First-principles data

Compound & Symmetry & System & Theory & Remark & Result \\
\hline
bare TiN(100) & - & bis(cyclopentadienyl)ruthenium adsorbed on a full inhibitor layer of acetic acid (bound by AcOH → C2H3O2* + ½ H2; 5.6 per nm²), 1.78 nm² cell & r2SCAN+rVV10 & - & shortest distance from the molecule's Ru to an inhibitor's H 3.01 Å; height of the precursor's Ru above the undisturbed layer's top heavy atom 2.7 Å; net Bader charge of the adsorbed molecule 0.02 e \\
a-SiO2 (1 OH : 6 Si) with a single Mg interstitial & - & charge state +2, EF at midgap, averaged over the lowest-energy site of each cell & r²SCAN & not checked against measurements; the glass is a bond-switching model & solution energy (against bulk Mg) -1.04 eV; solution energy (against a free Mg atom) -2.75 eV \\
hexafluorobutadiene adsorbed on bare Cu2O(111) & - & molecular adsorption, coverage 0.81 nm⁻² & ωB97M-V//r2SCAN+rVV10 & not checked against measurements; the surface is metastable, as it has a lower form; a bond of the surface opens & adsorption energy (negative if bound) -2.18 eV \\
the reaction C2H5* → CH3* + CH2* on Si-terminated ZrSi2(021) (axes c < a < b) & - & - & RPBE//rev-vdW-DF2 & not checked against measurements & reaction energy (each species adsorbed separately) -0.01 eV \\
formation of Ta(HF)NF4* from Ta(NH)F5* on the N-terminated (10-11) facet of ε-phase TaN & - & - & rev-vdW-DF2 & this method missed its lab check; a lower path, on which other bonds change too, may exist; the barrier may be far too high, as the path may not begin at the reactant's lowest pose; only an estimate, as no saddle converged & activation barrier from the adsorbed reactant 2.10 eV \\
polar orthorhombic (Pca21) Hf0.5Zr0.5O2 with Sr on 3.12% of the cation sites and compensating vacancies on 1.56% of the O sites & - & (001) film at -1% biaxial strain, one quasi-random Zr16Hf15SrO63 cell, single domain, axis 1 the long one and 3 along the polarization as counted from fluorite & r²SCAN & not checked against measurements & elastic constant C44 90 GPa; elastic constant C55 87 GPa; elastic constant C66 124 GPa \\
underdense amorphous InGaZnO4 of density 5.53 g/cm³ & - & O atom (neighbours Ga at 1.82 Å (which has 4 O), Ga at 1.89 Å (4 O), In at 2.18 Å (6 O); 2.99 Å from the defect) at an O vacancy holding one H (charge +1; as H on metal; the missing O was bonded to 1 Ga and 2 Zn; nearest metals Ga at 1.7 Å, Zn at 2.0 Å, Ga at 3.0 Å, Zn at 3.1 Å and Ga at 3.7 Å) & LAK on r2SCAN geometries & such values missed their lab check; a learned potential made the glass & quadrupole coupling C_Q of ¹⁷O 4.48 MHz; field-gradient asymmetry η 0.47 \\
Hf substituting for one Ru atom 3.9 Å beneath the stepped Ru(10-15) surface & - & - & rev-vdW-DF2 & - & height of Hf above the clean surface's top atoms -3.82 Å; displacement of Hf from the lattice site 0.07 Å; distance from Hf to the nearest Ru 2.68 Å; Bader charge of Hf 1.43 e; largest displacement of a host atom 0.14 Å \\
SiHOC(CH3)(CHC(CH3)(O))(ads) → SiOC(CH3)(CHC(CH3)(O))(ads) + H(ads) on Co(0001) & - & - & r2SCAN+rVV10//rev-vdW-DF2 & the same calculation in rev-vdW-DF2 missed its lab check & activation barrier from the adsorbed reactant 0.78 eV \\
Mg4Rh7P6 & Im-3m & r2SCAN structure & r2SCAN + Boltzmann transport with a constant relaxation time & this method missed its lab check on Hall coefficients for a constant mean free path & ordinary weak-field Hall coefficient at 295 K (negative if electron-like) 12.2 ×10⁻¹⁰ m³/C \\
gaseous CuI2⁻ & - & singlet, anion of: copper diiodide & ωB97X-D3(BJ) & - & Hirshfeld charge on the Cu atom 0.08 e; Hirshfeld charge on each I atom -0.54 e \\
the aqueous cleavage of the Si-Cl bond of Si(OSiH3)2(OH)-Cl (a cluster model of SiO2 with leftover Cl) by HF & - & 3 further explicit waters, etchant at 1 mol/L, associative path & ωB97M-V/SMD//B3LYP-D4 & this method missed its lab check & gas-phase electronic part of the Gibbs energy barrier at 25 °C -2.0 kJ/mol; continuum solvation part of the Gibbs energy barrier at 25 °C -15.5 kJ/mol; zero-point part of the Gibbs energy barrier at 25 °C 6.4 kJ/mol; thermal enthalpy part of the Gibbs energy barrier at 25 °C -2.3 kJ/mol; entropic (-TΔS) part of the Gibbs energy barrier at 25 °C 58.4 kJ/mol \\
an isolated pair of neutral B and Ga atoms & - & lowest electronic state found, relative to the separate atoms & scalar-relativistic LDA & not checked against measurements & interaction energy (0.35 Å apart) 881.5 eV; interaction energy (0.4 Å apart) 637.4 eV; interaction energy (0.45 Å apart) 465.6 eV; interaction energy (0.5 Å apart) 340.7 eV; interaction energy (0.6 Å apart) 186.1 eV; interaction energy (0.7 Å apart) 107.4 eV \\
wurtzite ZnO & P63mc & Al on Zn's site next to a vacancy of Zn, in its lowest form at each charge & HSEsol & not checked against measurements & transition level above valence band (0/-1) 0.72 eV; pressure coefficient of the transition level's height above the valence band (0/-1) -9 meV/GPa; pressure coefficient of the transition level's depth below the conduction band (0/-1) 24 meV/GPa \\
gaseous RhH(CO)4 & - & N2 bath gas at 100 Pa, reactant at 10 Pa & unimolecular rate theory on PBE0-D3(BJ) & the same calculation in ωB97M-V missed its lab check on main-group rates & log10 of an upper bound on the total one-step unimolecular decomposition rate in s⁻¹ (100 °C) 3.7; log10 of an upper bound on the total one-step unimolecular decomposition rate in s⁻¹ (200 °C) 5.2; log10 of an upper bound on the total one-step unimolecular decomposition rate in s⁻¹ (300 °C) 5.9; log10 of an upper bound on the total one-step unimolecular decomposition rate in s⁻¹ (400 °C) 6.3 \\
gaseous MoCl(OEt) & - & name: chloro(ethoxo)molybdenum & ωB97X-D3(BJ) & - & zero-point energy 1.941 eV \\